rev-vdW-DF2 gives the band of the Si-O stretch of O bonded to Hf and Si (mixed with the Hf-O stretch of O bonded to Hf and Si; one mode per cell) at the reacting site before the step Hf-O-H* + Ti(OMe)4 → Hf-O-Ti(OMe)3* + MeOH (earlier: HfCl4 binds at O-H and loses Cl as HCl, then H2O replaces the grafted group's Cl with OH, releasing HCl (three times)) on (101) surface of α-cristobalite SiO2 with 4.9 Q³ silanols/nm² (cell area 1.6 nm²) a mean length of the stretching bonds of 1.621 Å.